| formula | space group | theory | result |
|---|---|---|---|
| YSc₅Al₃ | P6₃/mcm | r2SCAN meta-GGA | Y-4d N(EF) per eV per Y atom 1.10; Sc-3d N(EF) per eV per Sc atom 1.24; Al-3p N(EF) per eV per Al atom 0.22 |
| Sc₂Hf₅Zr₄ | C2/m | r2SCAN meta-GGA | Sc-3d N(EF) per eV per Sc atom 1.13; Hf-5d N(EF) per eV per Hf atom 1.14; Zr-4d N(EF) per eV per Zr atom 1.42 |
| Sr₃Rh₃Si₂ | Pnma | r2SCAN meta-GGA | Sr-4d N(EF) per eV per Sr atom 0.31; Rh-4d N(EF) per eV per Rh atom 0.50; Si-3p N(EF) per eV per Si atom 0.56 |
| Sc₃Mg | P6₃/mmc | r2SCAN meta-GGA | Sc-3d N(EF) per eV per Sc atom 1.36 |